First-principles data

Compound	Case	Functional	Remark	E_seg at the most stable segregation site, relative to a substitutional site in bulk CoSi2 (negative if bound) [eV]
Al on the Co site at the Σ11 (113)[1-10] symmetric tilt grain boundary in fluorite CoSi2	Γ = 1/0.94 atoms/nm²	PBEsol	not checked against measurements	-0.92
P replacing Si at the coincidence-lattice interface between Si-terminated CoSi2(111) and Ta-terminated TaN(0001) in the WC structure	0.86 nm² of interface per solute atom, surface cell ratio 7:12, relative rotation 10.9°, residual TaN strain -2.2% / -2.2%	RPBE	not checked against measurements; an idealized interface, with no sites tried inside the TaN	-0.54